{"formula": "Y3Bi12IrO24", "sg": "R-3", "xc": "r2SCAN", "total magnetic moment per atom [Bohr magnetons per atom]": 0.0}
{"formula": "PdZrO4", "sg": "#65", "xc": "r2SCAN", "total magnetic moment per atom [Bohr magnetons per atom]": 0.0}
{"formula": "TlBa2ReO6", "sg": "#12", "xc": "r2SCAN", "elongation of the Wulff shape": 1.07, "flatness of the equilibrium crystal habit": 1.2, "surface area fraction of the dominant form on the equilibrium crystal shape [%]": 26, "area-averaged γ of the equilibrium crystal shape (ECS) [J m⁻²]": 0.55, "formation energy of a 5-nanometer particle [eV/atom]": -2.211, "sphericity of the Wulff shape": 0.92}
{"formula": "LaCrSi2", "sg": "Cmcm", "xc": "r2SCAN", "largest atom-resolved magnetic moment [μ_B]": 3.17, "μ_0M_s [T]": 0.00, "spin polarization ratio at the Fermi energy (absolute value) [%]": 0.00, "energy advantage of parallel spin alignment over the best alternative arrangement [meV per magnetic atom]": -228}
{"formula": "Tl4Sr8RhNb10ReO40", "sg": "P4/m", "xc": "r2SCAN", "volume [Å³/atom]": 15}
{"formula": "ZnBeS2", "sg": "#8", "xc": "r2SCAN", "theoretical density [g/cc]": 3.41, "E_coh [eV/atom]": 3.87}
{"formula": "Ag5In5Sn2(SO4)12", "sg": "#10", "xc": "HSE06", "theoretical energy band gap [eV]": 3.7}
{"formula": "Nb4VSi3", "sg": "I4/mcm", "xc": "r2SCAN", "shear modulus G [GPa]": 118, "elastic modulus (E) [GPa]": 296}
{"formula": "TaRu3", "sg": "#221", "xc": "r2SCAN", "shear modulus G [GPa]": 137, "elastic modulus (E) [GPa]": 358}
{"formula": "SrCa(SO4)2", "sg": "#2", "xc": "HSE06", "total magnetic moment per atom [Bohr magnetons per atom]": 0.0}
{"formula": "Cd3ZnTe4", "sg": "#215", "xc": "HSEsol", "volume [Å³/atom]": 32}
{"formula": "Pb2La2O7", "sg": "#227", "xc": "r²SCAN+rVV10", "shear modulus G [GPa]": 68, "elastic modulus (E) [GPa]": 178}
{"formula": "Ba2ThTaO6", "sg": "I4/m", "xc": "r2SCAN", "volume [Å³/atom]": 16}
{"formula": "(0 1 0) TaNiPd4Au4 surface", "sg": "#65", "case": "spin polarization neglected", "xc": "PBEsol", "workfunction [eV]": 5.2}
{"formula": "(0 0 1) Ge2Si surface", "sg": "#51", "xc": "the study of adsorption in HSE06 (starting from r²SCAN's structures)", "E_ads(O) from HSE06 [eV]": 0.44, "E_ads(S) from HSE06 [eV]": -0.46, "ΔΔE_ads(O − S) from HSE06 hybrid DFT [eV]": 0.90}
{"formula": "(1 0 0) Sr3SnS surface", "sg": "#62", "xc": "r²SCAN+rVV10", "specific surface energy [J m⁻²]": 0.6}
{"formula": "RbHf5N6", "sg": "#166", "xc": "r2SCAN", "theoretical energy band gap [eV]": 0.0}
{"formula": "Rb31BaAcTi7O32", "sg": "P1", "xc": "r²SCANh", "volume [Å³/atom]": 22}
{"formula": "TiVO4", "sg": "#113", "xc": "r²SCAN+U", "theoretical density [g/cc]": 4.45, "E_hull (compound itself excluded from the hull) [meV per atom]": 20}
{"formula": "V2SiO4", "sg": "#62", "xc": "r2SCAN", "theoretical density [g/cc]": 4.21, "E_hull (compound itself excluded from the hull) [meV per atom]": 50, "E_coh [eV/atom]": 6.18}
{"formula": "PbMn13SeS13", "sg": "#146", "xc": "HSE06", "heat of formation [eV/atom]": -1.1}
{"formula": "(1 1 0) Y3AsSe3 surface", "sg": "#221", "xc": "r²SCAN+rVV10", "ionization energy [eV]": 4.5}
{"formula": "ScAl3C3", "sg": "#160", "xc": "r2SCAN", "K0 [GPa]": 174}
{"formula": "Co8Ge3As5", "sg": "#6", "xc": "r2SCAN", "heat of formation [eV/atom]": -0.2}